Simulation summary

| Crystal | Space group | Case | Theory | Remark | ⁷³Ge Fermi contact hyperfine interaction [MHz] | Anisotropic ⁷³Ge hyperfine coupling constant b (A∥ = a + 2b) [MHz] |
|---|---|---|---|---|---|---|
| alpha-Ge | - | silver on a lattice site, at the measured lattice, charge -2, spin 1/2, about Cs symmetry, nucleus: Ge with 3 Ge at 2.41 to 2.45 Å and 1 Ag at 2.43 Å, 3.95 Å from the atom with the most spin, mean of 2 alike | PBEsol on HSE06 geometries | probably depends on the cell's size; sensitive to the k-mesh; the isotropic part lacks core polarization | -14.8 | -2.10 |
| rutile GeO2 | - | substitutional yttrium impurity at the germanium site, charge +1, spin 1, about C2v symmetry, nucleus: Ge with 6 O at 1.88 to 1.92 Å, 4.3 Å from the atom with the most spin, mean of 4 alike | r²SCAN on HSE06 geometries | the isotropic part lacks core polarization | 1.04 | -0.03 |
| wurtzite AlN | P63mc | germanium–germanium complex (Ge_Al–Ge_Al), charge +1, spin 1/2, about Cs symmetry, nucleus: Ge with 4 N at 1.82 to 1.89 Å, part of the defect, 3.22 Å from the atom with the most spin | HSE06 | this charge is never the stable one; rough, as it's sensitive to the k-mesh; the isotropic part lacks core polarization | -3.10 | -1.29 |
| zinc-blende SiGe | - | substitutional silver impurity at the silicon site, an ordered alloy, charge -1, spin 1, about C3v symmetry, nucleus: Ge with 3 Si at 2.36 to 2.39 Å and 1 Ag at 2.50 Å, 2.5 Å from the atom with the most spin, mean of 3 alike | PBEsol on HSE06 geometries | the ground state is unsure; the isotropic part lacks core polarization | -23.4 | -5.27 |